Relaxed structures from a DFT study of an ordered monolayer of the thiol C7H8S (R-SH → RS* + H*, R = benzyl, H* on a surface anion) on bare wurtzite ZnO(10-10)

They can include metastable forms, forms that only their symmetry keeps from distorting, and reference structures, such as a clean host or a free molecule. Many lattices were held, and may come from another functional. Learned potentials proposed many of the starting structures, and made any amorphous part.

A slab (14 C, 16 H, 24 O, 2 S and 24 Zn atoms), relaxed in rev-vdW-DF2 with the first 24 atoms held:
80
Lattice="-6.4513 5.1962 0 -3.2257 -5.1962 0 0 0 36" pbc="T T F"
O -4.84 -3.225 1
O -8.066 1.972 1
O -4.84 1.972 1
Zn -8.07 0.163 1.344
Zn -4.844 0.163 1.344
Zn -1.618 0.163 1.344
Zn -3.227 -2.618 1.815
Zn -6.453 2.578 1.815
Zn -3.227 2.578 1.815
O -6.457 -0.655 1.964
O -3.231 -0.655 1.964
O -6.457 4.541 1.964
O -3.223 -3.256 3.765
O -6.449 1.941 3.765
O -3.223 1.941 3.765
Zn -6.452 -0.017 3.878
Zn -3.227 -0.017 3.878
Zn -6.452 5.179 3.878
Zn -4.836 -2.64 4.675
Zn -8.061 2.556 4.675
Zn -4.836 2.556 4.675
O -8.065 -0.666 4.758
O -4.839 -0.666 4.758
O -1.613 -0.666 4.758
O -4.866 -3.243 6.584
Zn -4.851 -0.028 6.648
O -8.04 1.929 6.57
O -4.829 1.953 6.629
Zn -8.064 -0.05 6.651
Zn -1.606 -0.029 6.65
Zn -3.219 -2.612 7.486
O -6.454 -0.675 7.64
O -3.237 -0.62 7.616
Zn -6.463 2.517 7.613
O -6.444 4.495 7.576
Zn -3.216 2.517 7.65
O -3.204 -3.31 9.289
Zn -0.093 -0.069 9.447
Zn -6.451 -0.033 9.482
Zn -3.136 -0.039 9.521
O -6.491 1.93 9.535
O -3.177 1.977 9.601
Zn -4.683 -2.793 10.537
Zn -1.707 -2.619 10.488
O -8.072 -0.719 10.471
O -4.838 -0.723 10.469
O -1.596 -0.692 10.45
Zn -4.872 2.413 10.61
H -4.827 -0.233 11.349
H -8.162 -0.34 11.374
S -3.143 -3.307 12.275
S -5.071 1.569 12.7
H -6.217 -2.349 12.756
H -2.654 -0.986 12.778
H -2.712 1.135 13.159
C -3.374 1.996 13.342
C -3.09 -1.805 13.369
H -4.139 -1.565 13.605
H -0.645 -0.811 14.014
H -6.342 -0.71 14.428
C -2.306 -2.056 14.622
C -1.056 -1.451 14.803
C -3.37 2.364 14.797
C -6.425 -1.496 15.188
H -3.803 -3.351 15.505
H -3.609 0.328 15.494
C -2.826 -2.876 15.636
C -3.481 1.375 15.785
C -6.79 3.546 15.985
H -5.816 4.022 16.114
C -6.343 -1.156 16.54
C -2.107 -3.08 16.813
H -6.202 -0.11 16.824
C -7.313 2.731 16.99
C -3.41 1.714 17.135
C -6.448 -2.149 17.517
H -2.523 -3.719 17.596
H -3.486 0.929 17.892
H -6.747 2.575 17.912
H -6.378 -1.887 18.575

A slab (14 C, 16 H, 24 O, 2 S and 24 Zn atoms), relaxed in rev-vdW-DF2 with the first 24 atoms held:
80
Lattice="9.677 0 0 0 5.1962 0 0 0 36" pbc="T T F"
O 1.611 1.972 1
O 4.837 1.972 1
O 8.062 1.972 1
Zn 1.607 0.163 1.344
Zn 4.833 0.163 1.344
Zn 8.059 0.163 1.344
Zn 3.224 2.578 1.815
Zn 6.45 2.578 1.815
Zn 9.676 2.578 1.815
O 3.22 4.541 1.964
O 6.446 4.541 1.964
O 9.671 4.541 1.964
O 0.003 1.941 3.765
O 3.228 1.941 3.765
O 6.454 1.941 3.765
Zn -0.001 5.179 3.878
Zn 3.225 5.179 3.878
Zn 6.45 5.179 3.878
Zn 1.616 2.556 4.675
Zn 4.841 2.556 4.675
Zn 8.067 2.556 4.675
O 1.612 4.53 4.758
O 4.838 4.53 4.758
O 8.064 4.53 4.758
O 1.559 1.932 6.58
O 4.888 1.938 6.567
O 8.073 1.951 6.632
Zn 4.853 5.161 6.643
Zn 1.585 5.145 6.655
Zn 8.087 5.161 6.656
Zn 3.223 2.529 7.458
O 3.237 4.509 7.542
Zn 6.454 2.54 7.611
O 6.461 4.535 7.631
Zn 0.003 2.53 7.672
O 9.665 4.528 7.656
O 3.265 1.862 9.276
Zn 3.108 5.108 9.424
O 6.404 1.961 9.541
Zn 6.49 5.188 9.462
O 0.023 1.926 9.592
Zn 0.118 5.126 9.567
O 4.856 4.491 10.436
Zn 4.741 2.436 10.502
Zn 1.75 2.505 10.479
O 1.657 4.434 10.463
O 8.07 4.473 10.467
Zn 8.055 2.442 10.631
H 4.792 4.843 11.35
H 8.073 4.949 11.358
S 3.292 1.847 12.245
S 7.73 1.481 12.654
H 0.415 2.073 12.811
H 3.089 4.201 12.833
C 3.135 3.271 13.42
C 9.24 2.154 13.506
H 5.244 5.011 13.615
H 9.045 3.22 13.711
H 1.236 0.045 13.831
H 2.144 3.109 13.871
C 4.18 3.334 14.491
C 5.187 4.307 14.452
C 0.753 0.33 14.771
C 9.539 1.412 14.772
H 6.858 0.022 15.467
C 6.091 4.441 15.507
H 3.336 1.696 15.628
C 4.112 2.468 15.594
C 8.934 1.793 15.976
H 8.247 2.641 15.978
H 1.738 4.002 15.953
C 1.032 4.836 15.954
C 5.992 3.598 16.617
C 5.011 2.601 16.652
C 0.413 0.02 17.148
C 9.203 1.099 17.156
H 4.941 1.928 17.509
H 6.683 3.719 17.456
H 8.722 1.408 18.089
H 0.629 4.671 18.07

A slab (14 C, 16 H, 24 O, 2 S and 24 Zn atoms), relaxed in rev-vdW-DF2 with the first 24 atoms held:
80
Lattice="-6.4513 5.1962 0 -3.2257 -5.1962 0 0 0 36" pbc="T T F"
O -4.84 -3.225 1
O -8.066 1.972 1
O -4.84 1.972 1
Zn -8.07 0.163 1.344
Zn -4.844 0.163 1.344
Zn -1.618 0.163 1.344
Zn -3.227 -2.618 1.815
Zn -6.453 2.578 1.815
Zn -3.227 2.578 1.815
O -6.457 -0.655 1.964
O -3.231 -0.655 1.964
O -6.457 4.541 1.964
O -3.223 -3.256 3.765
O -6.449 1.941 3.765
O -3.223 1.941 3.765
Zn -6.452 -0.017 3.878
Zn -3.227 -0.017 3.878
Zn -6.452 5.179 3.878
Zn -4.836 -2.64 4.675
Zn -8.061 2.556 4.675
Zn -4.836 2.556 4.675
O -8.065 -0.666 4.758
O -4.839 -0.666 4.758
O -1.613 -0.666 4.758
O -4.82 -3.261 6.61
Zn -8.067 -0.002 6.634
Zn -4.831 -0.044 6.643
O -4.849 1.933 6.561
O -8.068 1.978 6.619
Zn -1.618 -0.052 6.66
O -6.46 -0.684 7.567
O -3.239 -0.693 7.606
Zn -3.244 2.516 7.556
Zn -6.424 2.586 7.569
O -6.431 4.582 7.635
Zn -3.229 -2.683 7.66
Zn -6.463 -0.001 9.38
O -6.374 1.946 9.419
O -3.279 1.92 9.416
Zn -3.145 -0.049 9.475
Zn -0.053 -0.046 9.542
O -3.202 -3.236 9.632
O -4.857 -0.708 10.4
Zn -4.9 -2.808 10.542
O -8.033 -0.725 10.459
O -1.62 -0.65 10.471
Zn -7.953 2.629 10.542
Zn -4.795 2.397 10.72
H -4.936 -0.364 11.317
H -7.933 -0.269 11.332
S -6.687 1.58 12.233
H -2.494 -0.015 12.354
S -2.972 2.354 12.471
C -2.94 0.628 13.135
H -3.989 0.328 13.301
H -3.712 -3.49 13.808
H -6.887 -0.467 13.939
C -6.709 2.316 13.915
H -5.995 3.156 13.932
H -7.712 2.751 14.068
C -2.178 0.509 14.43
C -4.145 -4.095 14.613
C -6.57 -0.046 14.895
C -6.389 1.336 15.023
H -3.712 -0.702 15.35
C -2.726 -0.246 15.476
C -3.457 -4.245 15.818
H -6.46 -1.982 15.842
H -2.481 -3.774 15.954
C -6.333 -0.904 15.973
C -5.953 1.845 16.257
H -5.801 2.922 16.369
C -2.035 -0.406 16.679
C -0.788 0.196 16.855
C -5.922 -0.386 17.203
C -5.728 0.992 17.338
H -2.483 -0.997 17.483
H -0.246 0.081 17.798
H -5.735 -1.056 18.046
H -5.387 1.406 18.291

A slab (14 C, 16 H, 24 O, 2 S and 24 Zn atoms), relaxed in rev-vdW-DF2 with the first 24 atoms held:
80
Lattice="-6.4513 5.1962 0 -3.2257 -5.1962 0 0 0 36" pbc="T T F"
O -4.84 -3.225 1
O -8.066 1.972 1
O -4.84 1.972 1
Zn -8.07 0.163 1.344
Zn -4.844 0.163 1.344
Zn -1.618 0.163 1.344
Zn -3.227 -2.618 1.815
Zn -6.453 2.578 1.815
Zn -3.227 2.578 1.815
O -6.457 -0.655 1.964
O -3.231 -0.655 1.964
O -6.457 4.541 1.964
O -3.223 -3.256 3.765
O -6.449 1.941 3.765
O -3.223 1.941 3.765
Zn -6.452 -0.017 3.878
Zn -3.227 -0.017 3.878
Zn -6.452 5.179 3.878
Zn -4.836 -2.64 4.675
Zn -8.061 2.556 4.675
Zn -4.836 2.556 4.675
O -8.065 -0.666 4.758
O -4.839 -0.666 4.758
O -1.613 -0.666 4.758
O -4.811 -3.263 6.572
Zn -8.076 -0.026 6.646
Zn -4.834 -0.028 6.65
Zn -1.616 -0.045 6.649
O -8.057 1.954 6.629
O -4.868 1.954 6.584
Zn -3.219 2.582 7.485
Zn -3.236 -2.674 7.62
O -3.219 -0.696 7.575
O -6.464 -0.621 7.614
Zn -6.444 2.522 7.646
O -6.456 4.525 7.635
O -3.201 1.883 9.287
Zn -3.326 -0.073 9.449
O -3.244 -3.243 9.549
Zn -6.368 -0.049 9.522
Zn -6.443 5.19 9.468
O -6.399 1.968 9.593
Zn -4.934 -2.629 10.489
O -8.072 -0.732 10.451
O -4.827 -0.702 10.452
O -1.613 -0.694 10.461
Zn -4.689 2.4 10.527
Zn -8.049 2.448 10.625
H -8.105 -0.235 11.329
H -1.695 -0.311 11.362
S -3.186 1.884 12.28
S -8.466 1.528 12.642
H -5.957 -0.967 12.677
H -6.046 1.583 12.996
C -6.399 -1.758 13.299
H -6.854 4.271 13.338
H -7.459 -1.525 13.494
C -6.92 1.53 13.667
H -3.949 -0.755 13.929
H -6.888 0.55 14.163
C -6.797 3.962 14.388
C -5.65 -1.919 14.587
C -6.857 2.601 14.719
C -4.395 -1.318 14.755
H -3.386 -4.4 15.098
C -0.202 -0.261 15.377
H -3.971 2.09 15.528
C -6.216 -2.636 15.652
C -3.721 -1.421 15.974
H -2.746 -0.945 16.095
C -6.786 2.235 16.07
H -6.832 1.174 16.34
C -6.567 4.556 16.721
C -5.543 -2.741 16.868
C -4.295 -2.13 17.032
C -6.638 3.205 17.065
H -3.229 -5.073 17.495
H -2.77 1.896 17.691
H -3.766 -2.207 17.986
H -6.573 2.901 18.113

A slab (7 C, 8 H, 16 O, 1 S and 16 Zn atoms), relaxed in rev-vdW-DF2 with the first 16 atoms held:
48
Lattice="6.4513 0 0 0 5.1962 0 0 0 36" pbc="T T F"
O 1.611 1.972 1
O 4.837 1.972 1
Zn 1.607 0.163 1.344
Zn 4.833 0.163 1.344
Zn 3.224 2.578 1.815
Zn 6.45 2.578 1.815
O 3.22 4.541 1.964
O 6.446 4.541 1.964
O 0.003 1.941 3.765
O 3.228 1.941 3.765
Zn 3.225 5.179 3.878
Zn 6.45 5.179 3.878
Zn 1.616 2.556 4.675
Zn 4.841 2.556 4.675
O 1.612 4.53 4.758
O 4.838 4.53 4.758
O 1.671 1.946 6.589
O 4.785 1.94 6.596
Zn 1.641 5.163 6.652
Zn 4.811 5.152 6.651
Zn 0.003 2.54 7.463
O 0.008 4.521 7.541
Zn 3.226 2.537 7.682
O 3.219 4.534 7.67
O 0.013 1.89 9.297
Zn 6.346 5.126 9.415
Zn 3.344 5.147 9.562
O 3.218 1.949 9.653
O 1.607 4.494 10.44
Zn 1.505 2.435 10.501
Zn 4.956 2.553 10.51
O 4.883 4.482 10.47
H 1.541 4.849 11.352
S 0.014 1.9 12.275
H 0.109 4.278 12.803
H 4.394 5.075 12.993
C 6.441 3.364 13.401
C 4.207 4.424 13.852
H 0.858 3.249 14.065
C 5.164 3.451 14.184
H 2.33 0.157 14.374
C 3.052 4.569 14.622
C 4.923 2.602 15.273
H 5.655 1.827 15.524
C 2.827 3.727 15.716
C 3.76 2.735 16.031
H 1.924 3.842 16.322
H 3.583 2.064 16.876

A slab (7 C, 8 H, 16 O, 1 S and 16 Zn atoms), relaxed in rev-vdW-DF2 with the first 16 atoms held:
48
Lattice="-3.2257 5.1962 0 -3.2257 -5.1962 0 0 0 36" pbc="T T F"
O -4.84 1.972 1
O -1.615 1.972 1
Zn -4.844 0.163 1.344
Zn -1.618 0.163 1.344
Zn -3.227 -2.618 1.815
Zn -3.227 2.578 1.815
O -3.231 -0.655 1.964
O -3.231 4.541 1.964
O -3.223 -3.255 3.765
O -3.223 1.941 3.765
Zn -3.227 -0.017 3.878
Zn -3.227 5.179 3.878
Zn -4.836 2.556 4.675
Zn -1.61 2.556 4.675
O -4.839 -0.666 4.758
O -1.613 -0.666 4.758
Zn -1.626 -0.024 6.648
O -4.859 1.935 6.588
O -1.584 1.956 6.594
Zn -4.829 -0.048 6.654
Zn -3.228 2.588 7.494
O -3.215 -0.714 7.586
O -3.24 4.581 7.629
Zn -3.214 -2.697 7.652
O -3.213 1.895 9.309
Zn -3.313 -0.072 9.45
Zn -6.371 -0.038 9.532
O -3.197 -3.237 9.64
O -4.824 -0.68 10.462
O -1.628 -0.71 10.462
Zn -4.712 2.415 10.54
Zn -1.698 2.588 10.465
H -1.706 -0.34 11.368
S -3.159 1.924 12.276
H -5.867 -0.937 12.725
C -2.933 3.402 13.352
H -2.058 3.166 13.986
H -0.563 0.66 14.058
C -4.127 3.729 14.211
C -1.181 -0.125 14.505
H -4.744 1.685 14.54
C -1.717 -2.461 14.774
C -2.236 0.217 15.353
C -2.77 -2.12 15.624
H -2.444 1.268 15.569
C -3.033 -0.778 15.918
H -3.384 -2.908 16.066
H -3.86 -0.511 16.581

A slab (7 C, 8 H, 16 O, 1 S and 16 Zn atoms), relaxed in rev-vdW-DF2 with the first 16 atoms held:
48
Lattice="6.4513 0 0 0 5.1962 0 0 0 36" pbc="T T F"
O 1.611 1.972 1
O 4.837 1.972 1
Zn 1.607 0.163 1.344
Zn 4.833 0.163 1.344
Zn 3.224 2.578 1.815
Zn 6.45 2.578 1.815
O 3.22 4.541 1.964
O 6.446 4.541 1.964
O 0.003 1.941 3.765
O 3.228 1.941 3.765
Zn 3.225 5.179 3.878
Zn 6.45 5.179 3.878
Zn 1.616 2.556 4.675
Zn 4.841 2.556 4.675
O 1.612 4.53 4.758
O 4.838 4.53 4.758
O 1.566 1.941 6.594
O 4.901 1.949 6.596
Zn 1.583 5.154 6.649
Zn 4.868 5.165 6.653
Zn 3.231 2.542 7.466
O 3.231 4.522 7.535
Zn 0.012 2.542 7.681
O 6.445 4.538 7.669
O 3.241 1.89 9.306
Zn 3.109 5.122 9.409
Zn 0.106 5.15 9.567
O 0.029 1.953 9.65
O 4.811 4.504 10.395
Zn 4.759 2.454 10.459
Zn 1.77 2.563 10.524
O 1.648 4.48 10.47
H 4.721 4.824 11.322
S 3.361 1.776 12.248
H 5.977 2.938 12.502
H 1.219 4.722 12.766
C 5.813 3.728 13.244
C 0.352 4.7 13.435
C 3.467 2.791 13.775
H 2.527 3.357 13.853
C 4.623 3.746 13.976
C 0.195 0.464 14.433
H 0.961 1.23 14.583
H 3.468 2.052 14.594
C 4.489 4.714 14.987
C 5.498 0.448 15.231
H 3.569 4.739 15.581
H 5.373 1.192 16.022

A slab (7 C, 8 H, 16 O, 1 S and 16 Zn atoms), relaxed in rev-vdW-DF2 with the first 16 atoms held:
48
Lattice="6.4513 0 0 0 5.1962 0 0 0 36" pbc="T T F"
O 1.611 1.972 1
O 4.837 1.972 1
Zn 1.607 0.163 1.344
Zn 4.833 0.163 1.344
Zn 3.224 2.578 1.815
Zn 6.45 2.578 1.815
O 3.22 4.541 1.964
O 6.446 4.541 1.964
O 0.003 1.941 3.765
O 3.228 1.941 3.765
Zn 3.225 5.179 3.878
Zn 6.45 5.179 3.878
Zn 1.616 2.556 4.675
Zn 4.841 2.556 4.675
O 1.612 4.53 4.758
O 4.838 4.53 4.758
O 1.605 1.932 6.581
O 4.845 1.943 6.607
Zn 1.608 5.148 6.653
Zn 4.845 5.152 6.658
Zn 0.021 2.538 7.58
Zn 3.204 2.539 7.555
O 0.007 4.528 7.624
O 3.221 4.527 7.599
O 0.031 1.922 9.496
O 3.17 1.921 9.454
Zn 3.269 5.141 9.494
Zn 6.404 5.137 9.529
Zn 4.816 2.665 10.148
O 1.616 4.437 10.434
O 4.828 4.522 10.451
Zn 1.599 2.433 10.659
H 1.674 4.927 11.326
H 4.161 1.399 11.999
S 1.791 1.386 12.644
H 5.351 4.821 12.775
C 3.607 1.688 12.916
H 3.736 2.767 13.106
C 5.057 5.032 13.809
C 4.143 0.869 14.055
H 6.302 3.483 14.656
C 5.587 4.284 14.863
C 3.759 1.143 15.375
H 3.05 1.953 15.572
C 5.197 4.561 16.175
C 4.282 0.393 16.427
H 5.605 3.975 17.001
H 3.98 0.616 17.453

A slab (14 C, 16 H, 40 O, 2 S and 40 Zn atoms), relaxed in rev-vdW-DF2 with the first 40 atoms held:
112
Lattice="3.2257 10.3924 0 -6.4513 5.1962 0 0 0 36" pbc="T T F"
O -1.615 1.972 1
O -4.84 7.168 1
O -1.615 7.168 1
O 1.611 7.168 1
O -1.615 12.364 1
Zn -4.844 5.359 1.344
Zn -1.618 5.359 1.344
Zn 1.607 5.359 1.344
Zn -1.618 10.555 1.344
Zn 1.607 10.555 1.344
Zn -0.001 2.578 1.815
Zn -3.227 7.774 1.815
Zn -0.001 7.774 1.815
Zn -3.227 12.97 1.815
Zn -0.001 12.97 1.815
O -3.231 4.541 1.964
O -0.005 4.541 1.964
O -3.231 9.737 1.964
O -0.005 9.737 1.964
O -3.231 14.933 1.964
O 0.003 1.941 3.765
O -3.223 7.137 3.765
O 0.003 7.137 3.765
O -3.223 12.333 3.765
O 0.003 12.333 3.765
Zn -3.227 5.179 3.878
Zn -0.001 5.179 3.878
Zn -3.227 10.376 3.878
Zn -0.001 10.376 3.878
Zn -3.227 15.572 3.878
Zn -1.61 2.556 4.675
Zn -4.836 7.752 4.675
Zn -1.61 7.752 4.675
Zn 1.616 7.752 4.675
Zn -1.61 12.948 4.675
O -4.839 4.53 4.758
O -1.613 4.53 4.758
O -4.839 9.726 4.758
O -1.613 9.726 4.758
O 1.612 9.726 4.758
O -1.605 1.929 6.574
Zn -4.852 5.181 6.649
O -1.632 7.136 6.578
O 1.654 7.127 6.592
O -4.834 7.168 6.645
Zn 1.618 10.337 6.649
Zn -1.633 10.374 6.647
O -1.67 12.351 6.592
Zn -1.583 5.157 6.651
Zn -4.833 10.337 6.67
Zn 0.011 7.724 7.519
O -0.019 9.709 7.544
Zn -0.017 12.964 7.479
Zn -0.04 2.542 7.602
O 0.006 4.516 7.612
O -3.227 4.56 7.574
Zn -3.189 7.756 7.604
O -3.218 14.93 7.62
O -3.213 9.746 7.664
Zn -3.243 12.938 7.665
O -0.046 12.304 9.309
O 0.016 7.089 9.354
Zn 0.078 10.339 9.413
Zn -3.083 5.132 9.453
Zn 3.091 10.342 9.513
Zn -3.319 10.387 9.548
O -0.098 1.936 9.556
Zn 0 5.115 9.562
O -3.148 7.132 9.57
O -3.256 12.372 9.643
Zn -4.86 7.833 10.164
O -4.83 4.53 10.33
O -1.612 9.691 10.436
O 1.562 9.722 10.437
Zn -1.78 2.61 10.496
O -1.6 4.529 10.49
Zn 1.487 7.799 10.549
O -4.842 9.687 10.484
Zn -1.558 12.876 10.479
Zn -1.485 7.593 10.553
H -4.769 4.844 11.26
H -1.495 10.057 11.34
S -0.134 12.302 12.257
H 0.106 5.187 12.443
S -0.025 7.625 12.431
H -3.978 10.015 12.461
H -4.203 7.679 12.942
H -0.238 2.228 12.969
C 0.405 1.35 13.087
C -4.654 6.687 13.053
C -3.833 5.563 13.213
H -2.747 5.667 13.152
C 0.15 5.959 13.223
H 1.975 10.358 13.265
C 3.061 10.478 13.28
C -4.393 4.296 13.444
C -3.889 10.458 13.46
C -2.569 14.562 13.475
H -3.019 13.578 13.647
C -3.513 3.1 13.673
H -1.831 9.856 13.777
H -2.489 3.414 13.924
H -0.711 5.846 13.901
C 1.437 5.905 13.998
C -2.697 10.386 14.187
H -0.683 12.89 14.505
C 1.536 6.497 15.266
C -2.611 10.974 15.452
H 0.665 7.007 15.69
H -1.684 10.906 16.027
C -3.722 11.633 15.987
H -3.662 12.093 16.976

A slab (14 C, 16 H, 40 O, 2 S and 40 Zn atoms), relaxed in rev-vdW-DF2 with the first 40 atoms held:
112
Lattice="3.2257 10.3924 0 -6.4513 5.1962 0 0 0 36" pbc="T T F"
O -1.615 1.972 1
O -4.84 7.168 1
O -1.615 7.168 1
O 1.611 7.168 1
O -1.615 12.364 1
Zn -4.844 5.359 1.344
Zn -1.618 5.359 1.344
Zn 1.607 5.359 1.344
Zn -1.618 10.555 1.344
Zn 1.607 10.555 1.344
Zn -0.001 2.578 1.815
Zn -3.227 7.774 1.815
Zn -0.001 7.774 1.815
Zn -3.227 12.97 1.815
Zn -0.001 12.97 1.815
O -3.231 4.541 1.964
O -0.005 4.541 1.964
O -3.231 9.737 1.964
O -0.005 9.737 1.964
O -3.231 14.933 1.964
O 0.003 1.941 3.765
O -3.223 7.137 3.765
O 0.003 7.137 3.765
O -3.223 12.333 3.765
O 0.003 12.333 3.765
Zn -3.227 5.179 3.878
Zn -0.001 5.179 3.878
Zn -3.227 10.376 3.878
Zn -0.001 10.376 3.878
Zn -3.227 15.572 3.878
Zn -1.61 2.556 4.675
Zn -4.836 7.752 4.675
Zn -1.61 7.752 4.675
Zn 1.616 7.752 4.675
Zn -1.61 12.948 4.675
O -4.839 4.53 4.758
O -1.613 4.53 4.758
O -4.839 9.726 4.758
O -1.613 9.726 4.758
O 1.612 9.726 4.758
O -1.644 1.962 6.616
Zn -4.824 5.161 6.646
O -4.822 7.141 6.586
O -1.588 7.144 6.629
O 1.586 7.148 6.582
Zn -4.835 10.368 6.646
O -1.604 12.32 6.574
Zn -1.616 5.155 6.656
Zn -1.608 10.334 6.66
Zn 1.582 10.362 6.655
Zn 0.012 2.561 7.526
Zn -3.228 12.96 7.503
O -3.23 4.526 7.623
O 0.012 4.549 7.612
Zn -3.223 7.733 7.583
Zn 0.028 7.758 7.635
O -3.24 9.71 7.59
O -0.01 9.743 7.647
Zn -0.047 12.923 7.615
O -3.223 14.944 7.559
O -3.224 12.318 9.34
O 0.015 1.928 9.416
Zn 3.118 10.33 9.449
Zn -3.154 5.152 9.519
Zn -0.06 5.16 9.501
O -3.231 7.138 9.51
Zn -3.128 10.372 9.454
O 0.084 7.13 9.588
Zn -0.01 10.303 9.613
O -0.098 12.329 9.576
Zn -1.617 2.641 10.174
Zn -1.587 7.824 10.329
O -4.847 4.522 10.393
O -1.6 4.504 10.44
O -4.815 9.683 10.421
Zn -4.854 7.623 10.549
Zn 1.747 7.815 10.513
O -1.652 9.708 10.486
O 1.615 9.735 10.451
Zn -1.718 12.864 10.563
H -4.913 4.954 11.292
H -4.864 10.028 11.336
H -0.457 10.324 12.288
S -3.145 12.849 12.413
H -2.832 10.424 12.538
S -5.452 6.793 12.558
H 0.482 7.447 12.968
C -0.398 6.813 13.119
H -1.761 8.49 13.134
C -1.669 7.402 13.195
H 0.727 4.965 13.288
C -0.261 5.438 13.305
H 1.808 10.506 13.29
C -0.325 10.81 13.259
C -2.803 11.241 13.275
C -2.799 6.625 13.5
C -1.388 4.649 13.556
H -1.278 3.569 13.685
C -2.646 5.24 13.659
C -4.126 7.288 13.738
H -4.01 8.383 13.728
C 0.947 10.911 13.826
H -3.522 4.621 13.881
C -1.451 11.318 13.925
H -3.602 11.117 14.023
H -4.511 7.009 14.733
C 1.105 11.533 15.066
C -1.282 11.932 15.173
H -1.125 1.228 15.51
C -0.011 12.04 15.739
H -2.152 12.336 15.699
H 0.11 12.521 16.713

A slab (14 C, 16 H, 40 O, 2 S and 40 Zn atoms), relaxed in rev-vdW-DF2 with the first 40 atoms held:
112
Lattice="-12.9026 5.1962 0 -3.2257 -5.1962 0 0 0 36" pbc="T T F"
O -8.066 -3.225 1
O -4.84 -3.225 1
O -14.517 1.971 1
O -11.291 1.972 1
O -8.066 1.972 1
Zn -14.521 0.163 1.344
Zn -11.295 0.163 1.344
Zn -8.07 0.163 1.344
Zn -4.844 0.163 1.344
Zn -1.618 0.163 1.344
Zn -6.453 -2.618 1.815
Zn -3.227 -2.618 1.815
Zn -12.904 2.578 1.815
Zn -9.678 2.578 1.815
Zn -6.453 2.578 1.815
O -12.908 -0.656 1.964
O -9.682 -0.656 1.964
O -6.457 -0.656 1.964
O -3.231 -0.656 1.964
O -12.908 4.541 1.964
O -6.449 -3.256 3.765
O -3.223 -3.256 3.765
O -12.9 1.941 3.765
O -9.674 1.941 3.765
O -6.449 1.941 3.765
Zn -12.903 -0.017 3.878
Zn -9.678 -0.017 3.878
Zn -6.452 -0.017 3.878
Zn -3.227 -0.017 3.878
Zn -12.903 5.179 3.878
Zn -8.061 -2.64 4.675
Zn -4.836 -2.64 4.675
Zn -14.513 2.556 4.675
Zn -11.287 2.556 4.675
Zn -8.061 2.556 4.675
O -11.29 -0.666 4.758
O -8.065 -0.666 4.758
O -4.839 -0.666 4.758
O -1.613 -0.666 4.758
O -11.29 4.53 4.758
O -4.863 -3.251 6.59
O -8.014 -3.246 6.59
Zn -11.302 -0.012 6.646
Zn -8.031 -0.048 6.645
Zn -4.837 -0.031 6.648
O -14.515 1.932 6.578
O -8.064 1.938 6.578
O -11.29 1.969 6.636
Zn -14.538 -0.053 6.662
Zn -1.599 -0.036 6.666
Zn -3.235 -2.623 7.524
Zn -6.427 2.581 7.48
O -12.897 -0.659 7.612
O -6.432 -0.702 7.597
O -9.676 -0.626 7.582
O -3.236 -0.621 7.632
Zn -12.946 2.548 7.593
Zn -9.643 2.552 7.577
O -12.905 4.516 7.62
Zn -6.431 -2.688 7.665
O -3.265 -3.296 9.342
O -6.39 1.913 9.307
Zn -6.504 -0.054 9.46
Zn -13.037 -0.04 9.495
Zn -9.544 -0.045 9.463
Zn -3.124 -0.01 9.522
O -12.977 1.926 9.543
O -9.588 1.953 9.545
Zn -12.915 5.121 9.581
O -6.427 -3.208 9.66
Zn -11.303 2.652 10.169
O -11.284 -0.679 10.326
Zn -8.138 -2.558 10.486
Zn -1.758 -2.622 10.481
O -4.84 -0.659 10.473
O -1.612 -0.697 10.455
O -8.029 -0.626 10.478
Zn -7.906 2.469 10.461
O -11.299 4.502 10.496
Zn -4.726 -2.736 10.577
H -11.245 -0.376 11.26
H -4.903 -0.3 11.385
S -6.436 2.098 12.308
S -3.237 -3.082 12.4
H -2.521 -0.77 12.432
H -10.696 2.823 12.644
H -9.012 0.959 12.745
C -11.014 1.801 12.879
C -10.069 0.769 12.963
C -12.365 1.543 13.134
H -13.1 2.346 13.054
C -2.897 -1.464 13.206
H -8.443 -1.211 13.197
C -10.463 -0.53 13.32
C -9.436 -1.623 13.418
C -12.768 0.253 13.496
H -5.57 -2.228 13.629
C -11.82 -0.767 13.605
H -13.826 0.052 13.68
H -2.039 -1.66 13.873
H -8.904 3.424 13.904
C -3.985 -0.817 14.027
C -5.286 -1.312 14.157
H -9.43 -2.05 14.435
H -2.617 0.742 14.639
C -3.636 0.351 14.73
C -6.211 -0.663 14.985
H -7.218 -1.068 15.091
C -4.554 0.992 15.556
C -5.851 0.484 15.689
H -7.476 -3.314 16.112
H -6.572 0.975 16.347
